clean Si(001)-2×1 with a single Ge atom immediately beneath the site, reaction AsH3(g) → AsH2* + H* (dissociative adsorption) at the two atoms of one dimer (bare Si and bare Si), lateral cell area of 2.36 nm²; RPBE//r2SCAN+rVV10 (remark: r2SCAN+rVV10 missed its lab check on barriers); activation barrier (from the adsorbed state) 0.54 eV; transition-state energy (relative to the separated reactants) 0.09 eV; reverse barrier 1.97 eV